{"formula": "CuTlSeS", "sg": "P-4", "xc": "DFT (r2SCAN)", "density [g cm⁻³]": 6.572, "mean nearest-neighbour distance [Å]": 2.407, "lattice parameter a [Å]": 5.757, "lattice parameter c [Å]": 11.56, "Tl-site bond length averaged over the 4 nearest neighbours [Å]": 2.660}
{"formula": "tetragonal YSc4Mn5", "sg": "No. 123", "xc": "DFT (PBEsol)", "density [g cm⁻³]": 5.319, "mean nearest-neighbour distance [Å]": 2.778, "lattice parameter a [Å]": 3.214, "lattice parameter c [Å]": 16.43, "average first-shell bond length around the Sc site [Å]": 2.874}